First-principles data

At the HISS level, hydrogen interstitial (H_i) in a-In-Ga-Zn-O with In:Ga:Zn = 3:1:2 (model 7 (168 atoms/cell)) (remark: a learned potential made the glass; not checked against measurements) shows a transition level below conduction band (+1/-1, between each charge's most stable site, counting only the hydride at -1) of -0.55 eV and a transition level below conduction band (+1/-1, between each charge's most stable site) of -0.36 eV.